DFT results

compound  system  method  remark  conduction band minimum below the vacuum level [eV]
HfSSe  freestanding sheet  r2SCAN meta-GGA  doubtful  4.9
GST-124 (GeSb2Te4)  freestanding sheet, εyy = +1%, other strain components zero, y in-plane and ⊥ shortest lattice vector  r2SCAN meta-GGA  doubtful  4.2